Simulation summary

| Compound | Space group | Method | Result |
|---|---|---|---|
| Nd3WO6(BO3) | P63 | r²SCAN | Nd 5d orbital occupancy per atom 1.1; normalized first moment of the occupied Nd 5d projected density of states about the VBM -2.53 eV; W 5d orbital occupancy per atom 3.0; normalized first moment of the occupied W 5d projected density of states about the VBM -3.97 eV; B 2p orbital occupancy per atom 1.0; normalized first moment of the occupied B 2p projected density of states about the VBM -4.14 eV |
| TaZn3 | Pm-3m | r²SCAN | Ta 5d orbital occupancy per atom 5.1; barycentre of the filled part of the Ta 5d band referenced to the Fermi energy -1.85 eV; Zn 3d orbital occupancy per atom 9.9; barycentre of the filled part of the Zn 3d band referenced to the Fermi energy -7.23 eV |
| LuPt2Si | Pnma | r²SCAN | Si 3p orbital occupancy per atom 2.9; barycentre of the filled part of the Si 3p band referenced to the Fermi energy -4.63 eV |
| Y6NiSb2 | P-62m | r²SCAN+rVV10 | Y 4d orbital occupancy per atom 2.1; barycentre of the filled part of the Y 4d band referenced to the Fermi energy -1.75 eV; Ni 3d orbital occupancy per atom 8.8; barycentre of the filled part of the Ni 3d band referenced to the Fermi energy -1.96 eV; Sb 5s orbital occupancy per atom 1.5; barycentre of the filled part of the Sb 5s band referenced to the Fermi energy -9.91 eV |
| C2H8N2O3 | Pna2_1, orthorhombic | r²SCAN+rVV10 | C 2p orbital occupancy per atom 3.2; normalized first moment of the occupied C 2p projected density of states about the VBM -4.70 eV; H 1s orbital occupancy per atom 0.6; normalized first moment of the occupied H 1s projected density of states about the VBM -5.47 eV; O 2p orbital occupancy per atom 4.5; normalized first moment of the occupied O 2p projected density of states about the VBM -2.87 eV |
| ZnPtMgY | F-43m, cubic | r²SCAN | Y 4d orbital occupancy per atom 2.7; barycentre of the filled part of the Y 4d band referenced to the Fermi energy -2.36 eV; Pt 5d orbital occupancy per atom 9.2; barycentre of the filled part of the Pt 5d band referenced to the Fermi energy -3.19 eV; Zn 3d orbital occupancy per atom 10; barycentre of the filled part of the Zn 3d band referenced to the Fermi energy -7.48 eV |
| Ni5Nb3Sb5 | C2, monoclinic | r²SCAN | Sb 5p orbital occupancy per atom 3.6; normalized first moment of the occupied Sb 5p projected density of states about the VBM -3.23 eV |
| FeKCsCl4 | P2_1, monoclinic | r²SCAN+U+rVV10 | Cl 3p orbital occupancy per atom 5.7; normalized first moment of the occupied Cl 3p projected density of states about the VBM -2.61 eV |
| RuBaF6 | P-1, triclinic | r²SCAN | Ba 5p orbital occupancy per atom 6.0; normalized first moment of the occupied Ba 5p projected density of states about the VBM -11.49 eV; Ru 4d orbital occupancy per atom 5.6; normalized first moment of the occupied Ru 4d projected density of states about the VBM -4.08 eV; F 2p orbital occupancy per atom 5.6; normalized first moment of the occupied F 2p projected density of states about the VBM -4.78 eV |
| Yb5CuSn3 | P63/mcm | r²SCAN | Yb 5d orbital occupancy per atom 1.8; barycentre of the filled part of the Yb 5d band referenced to the Fermi energy -2.48 eV; Yb 4f orbital occupancy per atom 13.7; barycentre of the filled part of the Yb 4f band referenced to the Fermi energy -0.50 eV; Cu 3d orbital occupancy per atom 9.7; barycentre of the filled part of the Cu 3d band referenced to the Fermi energy -2.92 eV |
| C5H6ClN3O2 | P-1, triclinic | r²SCAN+rVV10 | C 2p orbital occupancy per atom 2.7; normalized first moment of the occupied C 2p projected density of states about the VBM -5.25 eV; H 1s orbital occupancy per atom 0.7; normalized first moment of the occupied H 1s projected density of states about the VBM -5.16 eV; O 2p orbital occupancy per atom 4.4; normalized first moment of the occupied O 2p projected density of states about the VBM -3.38 eV |
| FeRhCu | P4/nmm | r²SCAN | Fe 3d orbital occupancy per atom 6.6; barycentre of the filled part of the Fe 3d band referenced to the Fermi energy -3.24 eV; Rh 4d orbital occupancy per atom 8.4; barycentre of the filled part of the Rh 4d band referenced to the Fermi energy -2.78 eV; Cu 3d orbital occupancy per atom 9.7; barycentre of the filled part of the Cu 3d band referenced to the Fermi energy -2.78 eV |